Simulation summary

Q: What does PBEsol+D3 give for As3 B2 In2 P1 [Fmm2] (remark: doubtful: it includes the strain energy of another functional's geometry)?
A: The mixing energy relative to InBAs₂ and InBP₂ in the P4̄m2 structure is 1.673 meV atom⁻¹.